Calculated properties

Cs(111) (Im-3m) grown on Na<sub>3</sub>P(0001) (P6<sub>3</sub>/mmc) by r2SCAN+rVV10 (remark: this method failed a lab check: work of separation) → work of separation 0.21 J/m²
C2/c SnNb2O6(100) on P21 HfZrO4(10-2) [ferroelectric hafnia (210)] by r2SCAN+rVV10 → work of separation 0.78 J/m², shortest distance across 2.09 Å, interface dipole -0.55 eV
In(001) (I4/mmm) grown on CuBSe<sub>2</sub>(103) (I-42d) by r2SCAN+rVV10 (remark: this method failed a lab check: work of separation) → work of separation 0.68 J/m²
Al(111) (Fm-3m) grown on Pt<sub>2</sub>B(0001) (P6<sub>3</sub>/mmc) by r2SCAN+rVV10 → work of separation 3.87 J/m², shortest distance across 2.45 Å, contact potential -1.30 eV
NbAs(103) (I4<sub>1</sub>md) grown on Bi(0001) (R-3m) by r2SCAN+rVV10 → work of separation 0.70 J/m², shortest distance across 2.95 Å, contact potential 0.74 eV
Ga(010) on TaN(10−11) (ε-TaN structure) by r2SCAN+rVV10 → work of separation 2.12 J/m², work of adhesion (at most twice the metal's surface energy) 2.12 J/m², spacing 1.53 Å
SrCaSi(100) (Pnma) grown on SiO<sub>2</sub>(101) (I-42d) by r2SCAN+rVV10 → work of separation 1.28 J/m², shortest distance across 2.23 Å, interface dipole -2.13 eV
Ag<sub>2</sub>F(01-11) (P-3m1) grown on ScSe(100) (Fm-3m) by r2SCAN+rVV10 → work of separation 1.66 J/m², shortest distance across 1.92 Å, contact potential 1.62 eV